First-principles data

According to PBEsol, a slab model of the (001) surface of aluminum (approximately 12 Å thick, with Nb on the outermost Al sites) has an avg. NN distance rNN of 2.810 Å, a thickness between the outermost atoms of 10.15 Å and a minimum distance d_min from a substitution site to any atom in the rest of the slab of 2.795 Å.